Computed values

With r2SCAN, we obtain for hexagonal Ti2Al3C4 in P6_3/mmc (remark: doubtful: it includes the strain energy of another functional's geometry) a formation enthalpy of -0.6 eV atom⁻¹.
Calculations on a free-standing 2D crystal of InS (in-plane uniaxial ε = +1.6%, ⊥ shortest lattice translation, other dimensions kept constant) with r²SCAN+D4 yield an IP of 6.6 eV.
With PBE, we obtain for monoclinic HfO2 (biaxial ε∥ = +1.5%, (001) plane) a distance from Hf to its farthest first-shell neighbor of 2.286 Å and an εzz (z normal to the (001) plane) of -1.266 %.
With PBE, we obtain for rhombohedral ScGaO3 in R32 (remark: without LO-TO splitting) a highest optical phonon frequency at Γ of 627 1/cm.